| Crystal | System | Method | Remark | Minimum segregation energy over all sites, referenced to an interstitial site in bulk WSi2 (negative = attractive) [eV] |
|---|---|---|---|---|
| N in an interstitial site of the (103) symmetric tilt grain boundary about [010] in C11b WSi2 | one solute atom per 1.00 nm² | GGA-PBEsol | not checked against measurements | -1.41 |
| interstitial C at the coincidence interface of tetragonal WSi2(110) with N-terminated TiN(111) | one solute atom per 0.71 nm², matched at 4:9 surface cells, rotated by 0.2°, TiN strained by 1.2% and 0.4% | GGA-PBEsol | not checked against measurements; an idealized interface, with no sites tried inside the TiN | -3.68 |